First-principles data

[r2SCAN meta-GGA] Si4Ge3Sn (space group P3m1, #156), V_Si^{×} defect (next to 4 Si), 32-atom cell, μi = μi(pure element): formation energy = 2.79 eV